r2SCAN+rVV10 with HSE06 band edges gives trigonal SiO2(01-11)/cubic CdS(110) an Ev(SiO2) - Ev(CdS) of -2.22 eV and an Ec(SiO2) - Ec(CdS) of 3.53 eV.

r2SCAN+rVV10 predicts that hexagonal Co(0001)/As2Se3(010) has a shortest interfacial contact distance of 2.31 Å and an interfacial dipole of 0.294 eV.

r2SCAN+rVV10 with HSE06 band edges gives I4/mmm Sr4P2O(001) on Pm-3m BaSnO3(100) an Ev(Sr4P2O) - Ev(BaSnO3) of 2.96 eV and an Ec(Sr4P2O) - Ec(BaSnO3) of 2.29 eV.

r2SCAN+rVV10 predicts that the Hf-terminated SrHfO3(101) (orthorhombic perovskite structure)–Ni(111) interface (remark: this method failed a lab check: a work of adhesion's change between two substrates) has a work of separation of 1.62 J/m^2, a work of adhesion (capped at twice the metal surface energy) of 1.62 J/m^2 and a θc of 110 °.

r2SCAN+rVV10 with HSE06 band edges gives Sr2Nb5O9(001)/KAs(001) (remark: this method failed a lab check: a barrier's change between two metals on one substrate) an Ec − EF at the interface of 0.821 eV and an EF − Ev at the interface of 0.525 eV.

r2SCAN+rVV10 predicts that KPrO2(10-14)/Si2CN4(100) has a work of separation of 1.34 J/m^2, a shortest interfacial contact distance of 1.62 Å and an interfacial dipole of -2.81 eV.

r2SCAN+rVV10 with HSE06 band edges predicts that ThO2(111)/YOF(0001) has an Ev(ThO2) - Ev(YOF) of -0.226 eV and an Ec(ThO2) - Ec(YOF) of -0.854 eV.

r2SCAN+rVV10 with HSE06 band edges gives ScNbO4(110)/CuGaS2(110) an Ev(ScNbO4) - Ev(CuGaS2) of -2.91 eV and an Ec(ScNbO4) - Ec(CuGaS2) of 0.0461 eV.

r2SCAN+rVV10 predicts that the single-layer GeSe/Cr(110) interface (remark: the sheet didn't stay whole) has an energy per unit area to separate the interface into unrelaxed slabs of 4.40 J/m^2, an interface distance d of 1.98 Å, a WF of the contact of 4.95 eV and a change in vacuum level upon adsorption of the 2D material of -0.455 eV.

r2SCAN+rVV10 predicts that InGaN2(010) [wurtzite (10-10)]/IrF3(01-12) has a work of separation of 1.97 J/m^2, a shortest interfacial contact distance of 1.87 Å and an interfacial dipole of -1.76 eV.

r2SCAN+rVV10 predicts that Im-3m K(110) on P63/m LaBr3(10-10) has a shortest interfacial contact distance of 3.20 Å and an interfacial dipole of -1.39 eV.

r2SCAN+rVV10 with HSE06 band edges predicts that Au(110)/Pb3O4(100) (remark: this method failed a lab check: a barrier's change between two metals on one substrate) has an Ec − EF at the interface of 0.123 eV and an EF − Ev at the interface of 1.62 eV.

r2SCAN+rVV10 predicts that I4/mcm Mo5Si3(110) on I4/mmm ZrH2(101), fit 4 has a work of separation of 2.98 J/m^2, a shortest interfacial contact distance of 1.90 Å and a contact potential Vc of 0.772 eV.

r2SCAN+rVV10 predicts that TlBr(110)/Si(100), fit 4 has a work of separation of 0.758 J/m^2, a shortest interfacial contact distance of 2.38 Å and an interfacial dipole of -0.836 eV.

r2SCAN+rVV10 with HSE06 band edges gives P63mc InN(10-10) on P2/c GdTaO4(001) (remark: 4f levels left out) an Ev(InN) - Ev(GdTaO4) of 2.56 eV and an Ec(InN) - Ec(GdTaO4) of -2.36 eV.

r2SCAN+rVV10 gives MgAl2O4(110)/InGaP2(100) [zincblende (110)], fit 2 a work of separation of 1.17 J/m^2, a shortest interfacial contact distance of 1.94 Å and an interfacial dipole of -1.25 eV.

r2SCAN+rVV10 with HSE06 band edges predicts that P-3m1 MgAl2C2(0001) on Fd-3m Si(111) has an Ev(MgAl2C2) - Ev(Si) of -0.259 eV and an Ec(MgAl2C2) - Ec(Si) of 1.15 eV.

r2SCAN+rVV10 with HSE06 band edges gives SnS2(0001)/InGaSb2(112) [zincblende (110)] an Ev(SnS2) - Ev(InGaSb2) of -2.30 eV and an Ec(SnS2) - Ec(InGaSb2) of -0.128 eV.

r2SCAN+rVV10 gives Fm-3m PbSe(100) on P-4m2 InGaP2(100) [zincblende (110)] a work of separation of 0.485 J/m^2, a shortest interfacial contact distance of 2.73 Å and an interfacial dipole of -0.512 eV.

r2SCAN+rVV10 gives P63/mmc PtSn(10-10) on Pm-3m ZrIr3(110) a work of separation of 3.43 J/m^2, a shortest interfacial contact distance of 2.73 Å and a contact potential Vc of -0.163 eV.

HSE06 with r2SCAN's spin-orbit shift predicts that 1L-CdI2/1L-SnSe2 has a computed Eg(SnSe2) of 1.45 eV and a computed Eg(CdI2) of 3.12 eV.

r2SCAN+rVV10 predicts that Au(111)/NaHoS2(0001) (remark: this method failed a lab check: work of separation) has a work of separation of 0.495 J/m^2.

DFT (r2SCAN) gives Ba3ZnTa2O9 (space group P-3m1) a computed band gap of 3.99 eV.

r2SCAN with HSE06 band edges predicts that the interface between Zr5Si3 and InAlAs2(001) (remark: this method failed a lab check: a barrier's change between two contacts on one III–V crystal; this method failed a lab check: a barrier's change between two nitrides or other such compounds on Si or Ge) has an Ec − EF at the interface of 0.487 eV and an EF − Ev at the interface of 0.873 eV.

r2SCAN+rVV10 with HSE06 band edges gives I4/mmm SrO2(001) on Fm-3m Ba2MgWO6(100) an Ev(SrO2) - Ev(Ba2MgWO6) of 0.892 eV and an Ec(SrO2) - Ec(Ba2MgWO6) of 1.31 eV.

r2SCAN+rVV10 predicts that TaN(10-10) [P-62m]/Ba3P2O8(01-15) (remark: this method failed a lab check: work of separation) has a work of separation of 2.10 J/m^2.

r2SCAN+rVV10 gives Fm-3m Pt(111) on I4/mcm Ni2B(110), fit 2 a work of separation of 4.21 J/m^2, a shortest interfacial contact distance of 2.39 Å and a contact potential Vc of 1.12 eV.

r2SCAN+rVV10 with HSE06 band edges gives cubic BN(110)/CdZnTe2(100) [zincblende (110)] an Ev(BN) - Ev(CdZnTe2) of -2.30 eV and an Ec(BN) - Ec(CdZnTe2) of 1.97 eV.

r2SCAN+rVV10 gives SiTe2(0001)/AlAs(110) (remark: this method failed a lab check: work of separation) a work of separation of 0.334 J/m^2.

r2SCAN+rVV10 with HSE06 band edges gives HfRu(110)/BAs(110) (remark: this method failed a lab check: a barrier's change between two metals on one substrate) an Ec − EF at the interface of 0.881 eV and an EF − Ev at the interface of 0.873 eV.

r2SCAN+rVV10 predicts that 4H SiC(0001)B on Pnnm InS(101), fit 2 has a shortest interfacial contact distance of 1.84 Å.

r2SCAN+rVV10 with HSE06 band edges gives In(101) on KCl(001) (rock salt structure) an Ec − EF at the interface of 2.89 eV.